Simulation summary

the reaction AlCpCl* → AlCl* + (Cp)* on Al/Cu-terminated η2-CuAl(001) (axes b < c < a) by r2SCAN+rVV10//rev-vdW-DF2 (remark: this method puts whole depositions too far uphill) -> ΔE_rxn (species adsorbed separately) -0.08 eV
*CH₃CHCH₂ → *CH₂CHCH₂ + *H on NiAl(100) (Al-terminated) by rev-vdW-DF2 (remark: not checked against measurements) -> ΔE_rxn (species adsorbed separately) -0.33 eV
H loss from cyclo[C(CH₂O)CHCHCHCH]* to the surface, giving cyclo[C(CHO)CHCHCHCH]* + H*, on Rh(100) by rev-vdW-DF2 (remark: not checked against measurements) -> ΔE_rxn (species adsorbed separately) -0.20 eV